With DFT-r2SCAN, we obtain for GaY2ScN4 (Cm) an average Y-site bond length (6 nearest neighbors) of 2.390 angstrom.

With DFT-PBEsol, we obtain for Y6As2PSb3 (C2/m) an average Y-site bond length (6 nearest neighbors) of 2.955 angstrom.

Calculations on Na2YBiSe4 (P2/m) with DFT-HSE06 yield an average Y-site bond length (6 nearest neighbors) of 2.881 angstrom.

With DFT-r2SCAN, we obtain for K2YInO4 (P2/m) an average Y-site bond length (6 nearest neighbors) of 2.287 angstrom.

Calculations on ScYAl2N4 (P2/m) with DFT-r2SCAN yield an average Y-site bond length (6 nearest neighbors) of 2.309 angstrom.

Calculations on YAlO3 (P21/m) with DFT-HSE06 yield an average Y-site bond length (6 nearest neighbors) of 2.268 angstrom.